Calculated properties

| Compound | Symmetry | System | Theory | Remark | Result |
|---|---|---|---|---|---|
| GeSi$_{11}$ | P3m1 | cell parameters taken from PbSi$_{11}$ | r²SCAN | - | theoretical band gap 0.79 eV |
| Hf$_2$Ta$_3$C$_5$ | R$\bar{3}$m | - | PET-MAD-S 1.6 (machine-learned potential) | - | bulk modulus 246 GPa |
| PbMg$_3$S$_4$ | R3m | under 3 GPa pressure | r²SCAN | - | theoretical smallest direct gap 1.885 eV |
| PbMgS$_2$ | R3m | - | GGA-PBE | - | volume 28.6 Å³/atom |
| α-zirconium | - | -3.6% (0001) biaxial strain | PET-MAD-S 1.6 (machine-learned potential) | without LO-TO splitting | highest zone-center phonon 152 cm-1 |
| Cs$_2$RbCoO$_3$ | P2$_1$3 | - | PBE+U | - | formation energy -1.50 eV/atom |
| TiTaSi2 | P-6m2 | +2.25% shear strain between [11-20] and [0001] | r²SCAN | - | density of states within about 0.2 eV of the Fermi level 0.397 states/eV per atom; mean Fermi velocity 7.001 10⁵ m/s; energy relative to the unstrained cell 2.957 meV/atom; shear stress 2.726 GPa |
| C15 HfW$_2$ | Fd$\bar{3}$m | ε_[111] = +2%, uniaxial | PET-OMat-S (machine-learned potential) | - | energy relative to the unstrained cell 5.589 meV/atom; uniaxial stress, positive in tension 4.898 GPa |
| Mn6IrNiN2 | P4/mmm | at 10 GPa | GGA-PBEsol | - | density of states within about 0.2 eV of the Fermi level 1.170 states/eV per atom |
| CsRb$_3$Se$_6$ | Cm | - | RPBE | - | theoretical band gap 0.75 eV |
| SnSi$_3$C$_4$ | P$\bar{4}$3m | ε_[111] = -2.4%, uniaxial | HSE06@PBE | - | theoretical smallest direct gap 2.418 eV |
| Cd$_5$S$_4$Se | I$\bar{4}$m2 | - | B3LYP | - | theoretical smallest direct gap 2.221 eV |